Electrons in Ge₂SiO₆ (space group #15) was studied in r²SCAN with spin–orbit coupling, where its thermoelectric power (TEP) at 600 K with doping of 1e+18 per cubic centimetre equals -495 μV K⁻¹, its thermoelectric power (TEP) at 600 K with doping of 1e+19 per cubic centimetre equals -299 μV K⁻¹ and its thermoelectric power (TEP) at 600 K with doping of 1e+20 per cubic centimetre equals -125 μV K⁻¹.

Within HSE06 with spin–orbit coupling, holes in CuAuAl₂Te₄ (space group #82) is found to have a thermoelectric power (TEP) at 600 K with doping of 1e+18 per cubic centimetre of 563 μV K⁻¹, a thermoelectric power (TEP) at 600 K with doping of 1e+19 per cubic centimetre of 366 μV K⁻¹, a thermoelectric power (TEP) at 600 K with doping of 1e+20 per cubic centimetre of 185 μV K⁻¹ and a thermoelectric power (TEP) at 600 K with doping of 1e+21 per cubic centimetre of 71 μV K⁻¹.